Simulation summary

crystal; case; method; remark; result
C_i in the asymmetric Σ23 (40.5°) (5 -14 3)/(-5 -13 6) GB, bcc Mo; site ranked 43 of 82 from the most stable by a learned potential, 0.66 solute atoms per nm²; r²SCAN + Landauer transport; this method missed its lab check on pure metals' clean boundaries; "solute contribution to the specific grain boundary resistance 0.029 fΩ m²; AR 0.956 fΩ m²; mean electron reflection probability for incidence from the (5 -14 3) grain 54.2 %; mean electron reflection probability for incidence from the (-5 -13 6) grain 53.5 %; Landauer–Büttiker conductance per unit area 0.5627 ×10¹⁵ S/m²"
Ag at the [1-10]-tilt Σ11 (113) symmetric grain boundary in fcc Cu; substituting for Cu, 3.14 solute atoms per nm²; r²SCAN + Landauer transport; "this method missed its lab check on pure metals' clean boundaries; may not be converged"; "solute contribution to the specific grain boundary resistance 0.0123 fΩ m²; AR 0.0773 fΩ m²; mean reflection coefficient for electrons 8.06 %; Landauer–Büttiker conductance per unit area 1.043 ×10¹⁵ S/m²"
H atom occupying a grain-boundary interstice in hcp Ru, asymmetric 70° boundary, (10 -6 -4 1)/(8 -6 -2 -9); site ranked 58 of 112 from the most stable by a learned potential, 0.99 solute atoms per nm²; PBEsol + Landauer transport; "the same calculation in r2SCAN missed its lab check on pure metals' clean boundaries; it moved off that site as it relaxed"; "solute contribution to the specific grain boundary resistance 0.008 fΩ m²; AR 0.770 fΩ m²; mean electron reflection probability for incidence from the (10 -6 -4 1) grain 51.8 %; mean electron reflection probability for incidence from the (8 -6 -2 -9) grain 57.7 %; Landauer–Büttiker conductance per unit area 0.7108 ×10¹⁵ S/m²"
interstitial C at the Σ7 (321)[-111] symmetric tilt grain boundary in CsCl-type RuAl; 3.0 solute atoms per nm²; LAK + Landauer transport; "the same calculation in r2SCAN missed its lab check on pure metals' clean boundaries; the functionals differ widely on the added resistance; may not be converged"; "solute contribution to the specific grain boundary resistance -0.060 fΩ m²; AR 1.12 fΩ m²; mean reflection coefficient for electrons 60.4 %; Landauer–Büttiker conductance per unit area 0.5393 ×10¹⁵ S/m²"
Σ3 (111) symmetric tilt grain boundary about the [1-10] axis in CsCl-type NiAl, with Ti substituting for Al; 7.04 solute atoms per nm²; LAK + Landauer transport; "the same calculation in r2SCAN missed its lab check on pure metals' clean boundaries; may not be converged"; "solute contribution to the specific grain boundary resistance 0.567 fΩ m²; AR 1.28 fΩ m²; mean reflection coefficient for electrons 58.1 %; Landauer–Büttiker conductance per unit area 0.4522 ×10¹⁵ S/m²"
S substituting for Si at the (113) twin boundary in C54 TiSi2; 2.79 solute atoms per nm², with a the shortest axis and c the longest; LAK + Landauer transport; "the same calculation in r2SCAN missed its lab check on pure metals' clean boundaries; the solute changed the boundary's structure; may not be converged"; "solute contribution to the specific grain boundary resistance 0.47 fΩ m²; AR 2.14 fΩ m²; mean reflection coefficient for electrons 56.3 %; Landauer–Büttiker conductance per unit area 0.2637 ×10¹⁵ S/m²"
Ru at the Σ11 (113)[1-10] symmetric tilt grain boundary in fcc Ir; substituting for Ir, 2.72 solute atoms per nm²; r²SCAN + Landauer transport; "this method missed its lab check on pure metals' clean boundaries; the solute hardly binds there; the solute's site lies off the boundary plane; may not be converged"; "solute contribution to the specific grain boundary resistance 0.015 fΩ m²; AR 0.299 fΩ m²; mean reflection coefficient for electrons 37.9 %; Landauer–Büttiker conductance per unit area 1.266 ×10¹⁵ S/m²"
C11b MoSi2 (112)[1-10] symmetric tilt GB with Ti on Si sites; 1.22 solute atoms per nm²; r²SCAN + Landauer transport; "this method missed its lab check on pure metals' clean boundaries; may not be converged; sensitive to the cell, as the crystal has few channels"; "solute contribution to the specific grain boundary resistance -1.9 fΩ m²; AR 12.9 fΩ m²; mean reflection coefficient for electrons 62.6 %; Landauer–Büttiker conductance per unit area 0.04854 ×10¹⁵ S/m²"